Calculated properties

HSE run on Cd₄SSe₂Te (space group I4̄2m, no. 121), (100) slab, 6.1-Å-thick slab finished: specific surface energy = 0.4 J/m2
PBEsol+DMFT run on MnScSi, (100)-cut slab, ≈8-Å-thick layer with the outermost Mn substituted by Cr, indices in the ordered crystal's lattice basis finished: largest persistent d-electron local moment in the paramagnet = 3.384 μB, largest equal-time local magnetic moment of any d shell = 3.647 μB
HSE run on SnNaF₂Br (space group P2₁/m, no. 11), (010) slab, 8.1-Å-thick slab finished: calculated bandgap energy = 4.3 eV
r²SCAN run on NiMoNb₂ (space group P4/mmm, no. 123), (110) slab, 9.1-Å-thick slab (remark: doubtful) finished: mean density of states in a window of roughly ±0.2 eV centred on EF = 0.850 states/eV per atom
HSE run on Hf4AlGe7 (space group C2), neutral Hf-on-Al antisite, 48-atom cell, from the pure elements (remark: doubtful: it includes the strain energy of another functional's geometry) finished: E_form = 1.6 eV
GGA-PBEsol run on CaY2Te3 (space group Immm), (010) surface, 12.2 Å film finished: calculated bandgap energy = 0.0 eV
MS2 run on Pb₃S₂Se (space group P2₁/m, no. 11) (remark: doubtful: it includes the strain energy of another functional's geometry) finished: E_form = -0.5 eV per atom
HSE run on Pd₅Mo (space group Cmmm, no. 65), (010) slab, 17.4-Å-thick slab finished: calculated bandgap energy = 0.0 eV
GGA-PBEsol run on Ag₂RhMg₃ (space group P4/mmm, no. 123), In_{Mg} (13-fold site), 1 in every 12 substituted finished: mean density of states in a window of roughly ±0.4 eV centred on EF = 0.295 states/eV per atom
r2SCAN+SOC run on ZnCdGeO₄ (space group Imma, no. 74), In_{Zn}, 1 in every 4 substituted (remark: doubtful) finished: substitutional energy = 0.7 eV
HSEsol run on Cd₂GeSe₄ (space group Fmm2, no. 42) finished: median photon energy of the optical transitions = 5.718 eV
GGA-PBEsol run on OsK₂O₂Cl₄ (space group I4/mmm, no. 139), (101) slab, 21.7-Å-thick slab finished: calculated smallest direct gap = 1.515 eV
r²SCAN run on monoclinic Y₂O₃ (space group C2/m, no. 12), Sr_{Y} (site 2 of 3), 1 in every 12 substituted finished: net spin magnetisation per cell = 1 μB, maximum local spin moment = 0.451 μB
BEEF-vdW run on SrS₃, (100)-cut slab, thickness of about 13 Å, with substitution of the outermost S by Se finished: calculated smallest direct gap = 1.436 eV
r²SCAN run on In₂Pd₄La (space group I4/mmm, no. 139), (101) slab, 4.4-Å-thick slab finished: work function Φ = 4.4 eV
r²SCAN run on Ga₁₀NiCoSc₂ (space group P4/mmm, no. 123) finished: mean density of states in a window of roughly ±0.4 eV centred on EF = 0.308 states/eV per atom
optB86b-vdW run on Nb₂ZrCN₂ (space group P3̄m1, no. 164), Ta_{Zr}, 1 in every 4 substituted finished: mean density of states in a window of roughly ±0.4 eV centred on EF = 0.415 states/eV per atom
SevenNet-0 (machine-learned potential) run on Ba3In2O4S2 (space group I4/mmm) finished: Hill shear modulus = 28.04 GPa, Young's modulus E in the Hill approximation = 74.18 GPa, C11 = 124.1 GPa, C12 = 90.15 GPa, C13 = 31.02 GPa, C33 = 99.63 GPa
r²SCAN run on NiB (space group Pnma, no. 62) finished: mean density of states in a window of roughly ±0.2 eV centred on EF = 0.370 states/eV per atom
PET-OMat-S (machine-learned potential) run on Ga₂In₃Te₅ (space group I4/mmm, no. 139) (remark: without LO-TO splitting) finished: highest Γ-point phonon frequency = 115 1/cm
vdW-DF3-opt2 run on Al2PN (space group P4/mmm) finished: mean density of states in a window of roughly ±0.4 eV centred on EF = 0.197 states/eV per atom, mixing energy relative to AlN and AlP in the Fm3̄m structure = 600.5 meV atom⁻¹
GGA-PBEsol run on pyrite-type GeN₂, Ir_{Ge}, 1 in every 8 substituted finished: calculated widest band gap in the vicinity of the Fermi level = 1.746 eV, calculated E_gap (HOMO-LUMO) = 0.000 eV
MS-PBEl run on Pt5SSe8Te (space group P3m1), neutral Pt vacancy (site 5 of 5), 45-atom cell, from the pure elements (remark: doubtful: it includes the strain energy of another functional's geometry) finished: E_form = 2.3 eV
MGGAC run on WSTe (space group R3m, no. 160), nanosheet, 1 layer thick finished: hole effective mass (harmonic mean over directions) = 3.108 mₑ